Computed values

glassy InGaZnO4, O atom (bonded to 1 In, 1 Ga and 1 Zn; 3.07 Å from the defect) at an O vacancy (charge 0; the missing O was bonded to 1 Ga and 3 Zn; nearest metals Ga at 1.5 Å, Zn at 1.5 Å, Zn at 2.6 Å, Zn at 2.7 Å and Ga at 3.6 Å) / HSE06 on r2SCAN geometries (remark: such values missed their lab check; a learned potential made the glass) / ¹⁷O quadrupolar coupling constant C_Q: 5.45 MHz
amorphous multicomponent oxide with In, Ga and Zn cations in a mole ratio of 1:1:2, O atom (bonded to 1 In, 1 Ga and 1 Zn at 1.83 to 2.14 Å), defect-free, melt-quenched sample 5 / HSE06 on r2SCAN geometries (remark: such values missed their lab check; a learned potential made the glass) / ¹⁷O quadrupolar coupling constant C_Q: 5.68 MHz
amorphous oxide of In and Zn in the atomic ratio 1:2, O atom (bonded to 4 In; 2.55 Å from the defect) at an O vacancy holding one H (charge +1; as H on metal; the missing O was bonded to 1 In and 2 Zn; nearest metals Zn at 1.9 Å, In at 2.0 Å, Zn at 2.0 Å, In at 3.2 Å and Zn at 3.3 Å) / r²SCAN (remark: such values missed their lab check; a learned potential made the glass) / ¹⁷O quadrupolar coupling constant C_Q: 3.65 MHz / EFG asymmetry parameter η: 0.62
amorphous multicomponent oxide with In, Ga and Zn cations in a mole ratio of 2:2:1, O atom (bonded to 2 In and 1 Ga at 1.94 to 2.14 Å), defect-free, melt-quenched sample 4 / HSE06 on r2SCAN geometries (remark: such values missed their lab check; a learned potential made the glass) / ¹⁷O quadrupolar coupling constant C_Q: 5.14 MHz
amorphous oxide of In and Ga in the atomic ratio 1:1, O atom (bonded to 2 In and 1 Ga; 3.17 Å from the defect) at an O vacancy holding one H (charge +1; as H on metal; the missing O was bonded to 1 In and 2 Ga; nearest metals Ga at 1.8 Å, In at 2.0 Å, Ga at 2.7 Å, Ga at 3.0 Å and In at 3.2 Å) / LAK on r2SCAN geometries (remark: such values missed their lab check; a learned potential made the glass; the sign means little, as η is near 1) / ¹⁷O quadrupolar coupling constant C_Q: 3.96 MHz
amorphous multicomponent oxide with In, Ga and Zn cations in a mole ratio of 1:4:1, O atom (bonded to 1 In and 2 Ga; 3.11 Å from the defect) at interstitial H (charge -1; as a hydroxyl; nearest metals Ga at 2.4 Å, Ga at 2.4 Å, Ga at 2.4 Å, Ga at 2.5 Å and Ga at 2.8 Å) / LAK on r2SCAN geometries (remark: such values missed their lab check; a learned potential made the glass; it may ionize in a larger cell; metals trap two of the electrons, and in HSE06 such forms are almost never as stable as charge +1) / ¹⁷O quadrupolar coupling constant C_Q: 5.07 MHz
amorphous In-Ga-Zn oxide (In:Ga:Zn = 2:1:2), O atom (bonded to 2 In and 1 Zn; 3.90 Å from the defect) at interstitial H (charge -1; as H on metal; nearest metals Ga at 1.7 Å, Ga at 1.8 Å, In at 2.7 Å, Zn at 3.0 Å and Ga at 3.3 Å) / r²SCAN (remark: such values missed their lab check; a learned potential made the glass; usually not the lowest form at this charge) / ¹⁷O quadrupolar coupling constant C_Q: -4.70 MHz / EFG asymmetry parameter η: 0.79
amorphous multicomponent oxide with In, Ga and Zn cations in a mole ratio of 1:3:6, O atom (bonded to 1 In, 1 Ga and 1 Zn; 3.91 Å from the defect) at an O vacancy holding two H (charge +2; as one H on metal and a hydroxyl; the missing O was bonded to 1 In, 1 Ga and 1 Zn; nearest metals Ga at 2.1 Å, Zn at 2.5 Å, In at 2.7 Å, Zn at 3.3 Å and Ga at 3.5 Å) / HSE06 on r2SCAN geometries (remark: such values missed their lab check; a learned potential made the glass) / ¹⁷O quadrupolar coupling constant C_Q: 6.40 MHz
glassy Ga2O3, O atom (bonded to 3 Ga at 1.85 to 1.99 Å) (the lower in coupling of 2 such), defect-free, melt-quenched sample 3 / LAK on r2SCAN geometries (remark: such values missed their lab check; a learned potential made the glass; the sign means little, as η is near 1) / ¹⁷O quadrupolar coupling constant C_Q: -4.64 MHz
amorphous oxide of Ga and Zn in the atomic ratio 1:1, O atom (bonded to 1 Ga and 2 Zn; 2.44 Å from the defect) at interstitial H (charge +1; as a hydroxyl; nearest metals Zn at 2.4 Å, Zn at 2.4 Å, Zn at 2.5 Å, Ga at 2.6 Å and Ga at 2.7 Å) / HSE06 on r2SCAN geometries (remark: such values missed their lab check; a learned potential made the glass; includes a lasting rearrangement of the glass; the sign means little, as η is near 1) / ¹⁷O quadrupolar coupling constant C_Q: 5.28 MHz
amorphous multicomponent oxide with In, Ga and Zn cations in a mole ratio of 10:1:1, O atom (bonded to 3 In and 1 Zn; 2.94 Å from the defect) at an O vacancy (charge +2; the missing O was bonded to 3 In and 1 Zn; nearest metals Zn at 2.3 Å, In at 2.3 Å, In at 2.4 Å, In at 2.7 Å and Zn at 3.1 Å) / HSE06 on r2SCAN geometries (remark: such values missed their lab check; a learned potential made the glass) / ¹⁷O quadrupolar coupling constant C_Q: 3.17 MHz
amorphous In-Zn oxide (In:Zn = 1:1), O atom (bonded to 4 In; 2.38 Å from the defect) at an O vacancy holding one H (charge +1; as H on metal; the missing O was bonded to 4 In; nearest metals In at 2.1 Å, In at 2.2 Å, In at 2.2 Å, In at 2.4 Å and Zn at 3.5 Å) / r²SCAN (remark: such values missed their lab check; a learned potential made the glass; the sign means little, as η is near 1) / ¹⁷O quadrupolar coupling constant C_Q: 2.05 MHz / EFG asymmetry parameter η: 0.94
amorphous multicomponent oxide with In, Ga and Zn cations in a mole ratio of 4:1:1, O atom (bonded to 3 In at 2.04 to 2.11 Å), defect-free, melt-quenched sample 2 / r2SCAN with semicore states (remark: such values missed their lab check; a learned potential made the glass) / ¹⁷O quadrupolar coupling constant C_Q: 4.41 MHz